1. CoPdAs6 (C2/m), neutral As vacancy (site 2 of 4), 32-atom cell: r2SCAN density of states N(E) averaged over approximately EF ± 0.4 eV 0.323 states/eV per atom
2. Heusler AlCo2Ta, substitutional Zr on the Ta site, substitution level 1/8: HSE03 density of states N(E) averaged over approximately EF ± 0.4 eV 0.317 states/eV per atom, spin polarisation in the vicinity of the Fermi level 17.50 %, net spin magnetisation per cell 15.34 μB, highest spin moment of any atom 1.360 μB
3. ScCuGa2 (P4/mmm), W substituting for Sc, 1 in 8: TM density of states N(E) averaged over approximately EF ± 0.4 eV 0.443 states/eV per atom
4. AlPd (P2_13), substitutional Zn on the Al site, substitution level 1/16: HSEsol density of states N(E) averaged over approximately EF ± 0.4 eV 0.260 states/eV per atom
5. Sc4IrNiCu2 (R-3m), neutral Cu vacancy, 32-atom cell: r2SCAN+SOC density of states N(E) averaged over approximately EF ± 0.4 eV 0.644 states/eV per atom
6. RhNi5MnTa (Pmmm): r2SCAN+rVV10 density of states N(E) averaged over approximately EF ± 0.4 eV 0.597 states/eV per atom, spin polarisation in the vicinity of the Fermi level -23.57 %, highest spin moment of any atom 3.813 μB
7. NiZn2Al6 (P31m): SG4 density of states N(E) averaged over approximately EF ± 0.4 eV 0.310 states/eV per atom
8. Al3Rh2Nb (P4/mmm), substitutional Hg on the Al site (8-fold site), substitution level 1/12: PBEsol density of states N(E) averaged over approximately EF ± 0.4 eV 0.377 states/eV per atom
9. Al4Cu5Ni (P3m1), substitutional In on the Al site (site 2 of 4), x_In = 25%: HSE06 density of states N(E) averaged over approximately EF ± 0.4 eV 0.265 states/eV per atom, spin polarisation in the vicinity of the Fermi level -7.04 %
10. L12 Pt3Ti, substitutional Sn on the Ti site, x_Sn = 12.5%: r2SCAN+D3(BJ) density of states N(E) averaged over approximately EF ± 0.4 eV 0.596 states/eV per atom
11. Hf5Sb3 (Fmmm), neutral Sb-on-Hf antisite (4-fold site), 32-atom cell: optPBE-vdW density of states N(E) averaged over approximately EF ± 0.4 eV 0.483 states/eV per atom
12. In4AuIrSr2 (Amm2), neutral Au on the Ir site, 32-atom supercell: r2SCAN density of states N(E) averaged over approximately EF ± 0.4 eV 0.432 states/eV per atom
13. Ir3VCa2 (P6_3/mmc): AM05 density of states N(E) averaged over approximately EF ± 0.4 eV 0.733 states/eV per atom
14. AuSrP (Pmmm), neutral Sr vacancy (next to 4 Au and 8 P), 24-atom supercell: mTASK density of states N(E) averaged over approximately EF ± 0.4 eV 0.229 states/eV per atom
15. WTi2 (P-3m1), neutral Ti vacancy, 27-atom supercell: OFR2 density of states N(E) averaged over approximately EF ± 0.4 eV 1.370 states/eV per atom
16. NbTa2CN2 (P3m1), substitutional Mo on the Nb site, substitution level 1/4: HISS density of states N(E) averaged over approximately EF ± 0.4 eV 0.300 states/eV per atom
17. ZnPd4Ti2Mg (R-3m), neutral Ti vacancy, 32-atom supercell: r2SCAN density of states N(E) averaged over approximately EF ± 0.4 eV 0.762 states/eV per atom
18. Ni5Ir4 (I4/mmm), neutral Ni vacancy (next to 6 Ir and 6 Ni), 27-atom supercell: r2SCAN+rVV10 density of states N(E) averaged over approximately EF ± 0.4 eV 1.338 states/eV per atom
19. Mo8VTi15Zr8 (I4mm): HISS density of states N(E) averaged over approximately EF ± 0.4 eV 0.997 states/eV per atom
20. In12ScSr3 (P4/mmm), neutral interstitial Sr, 32-atom supercell: PBEsol density of states N(E) averaged over approximately EF ± 0.4 eV 0.508 states/eV per atom
21. TiRu3P2 (Pmc21), neutral Ru vacancy (site 2 of 3), 24-atom cell: vdW-DF3-opt1 density of states N(E) averaged over approximately EF ± 0.4 eV 0.614 states/eV per atom
22. In6Pt (P4/mmm): PBEsol density of states N(E) averaged over approximately EF ± 0.4 eV 0.469 states/eV per atom
23. CdNi4Dy (F-43m): HSE03 (remark: not the ground state) density of states N(E) averaged over approximately EF ± 0.4 eV 0.915 states/eV per atom, spin polarisation in the vicinity of the Fermi level -71.93 %, highest spin moment of any atom 4.587 μB
24. PdCu2Se4 (Imma), neutral Cu-on-Se antisite (next to 2 Cu and 2 Pd), 28-atom cell: r2SCAN+D3(BJ)-ATM density of states N(E) averaged over approximately EF ± 0.4 eV 0.584 states/eV per atom